DFT results

pristine NiAl (110) facet, surface Ni atom (bonded to 6 Al and 4 Ni, and to C of the adsorbate; 0.1 Å above the adsorbate-free surface's top heavy atom; one of 2 alike) beside intact adsorbed CoCp(CO)2, adsorption density 1.08 nm⁻² by PBEsol ΔSCF on r2SCAN+rVV10 geometries (remark: its lab check passed, but had no case like this) -> core-level Ni 2p3/2 binding energy (from the Fermi level, calibrated to one measured line) 853.27 eV, core-level Ni 2p3/2 binding-energy shift (relative to the substrate's own line) 0.40 eV
pristine (010) facet of Pnma NiSi (smallest lattice constant b), surface Ni atom (bonded to 4 Si, and to Cl and Hf of the adsorbate; 0.3 Å above the adsorbate-free surface's top heavy atom) beside intact adsorbed HfCl4, adsorption density 0.89 nm⁻² by RPBE ΔSCF on r2SCAN+rVV10 geometries (remark: its lab check passed, but had no case like this; the thin slab distorts; the surface is metastable, as it has a lower form; its calibration, in a metal, may not carry over) -> core-level Ni 2p3/2 binding energy (from the Fermi level, calibrated to one measured line) 852.96 eV